MeCp-precovered Ir(111) (1.9 ligands/nm²) with adsorbed CH3CH2O, 1.61 nm² cell by r2SCAN+rVV10//rev-vdW-DF2 (remark: the same calculation in rev-vdW-DF2 missed its lab check on clean surfaces) -> reaction energy to form it from the gases CH4, H2O and H2 1.68 eV
CH2 adsorbed on Ru(0001) precovered with 9.8 CO per nm², 1.02 nm² cell by RPBE//rev-vdW-DF2 (remark: the same calculation in rev-vdW-DF2 missed its lab check on clean surfaces) -> E_form using CH4 gas and H2 gas as references 1.38 eV, change in adsorption energy relative to the clean surface (positive = weaker binding) 0.44 eV
O adatom on Rh(111) already carrying 3.0 PF3 species/nm², 1.01 nm² cell by r2SCAN+rVV10//rev-vdW-DF2 (remark: the same calculation in rev-vdW-DF2 missed its lab check on clean surfaces; the slab's lower magnetic state isn't used) -> E_form using H2O gas and H2 gas as references 0.22 eV, change in adsorption energy relative to the clean surface (positive = weaker binding) 0.06 eV
C2H5 adsorbed on Al-terminated D023-ZrAl3(110) by optB88-vdW//rev-vdW-DF2 (remark: the same calculation in rev-vdW-DF2 missed its lab check) -> E_form using CH4 gas and H2 gas as references 0.89 eV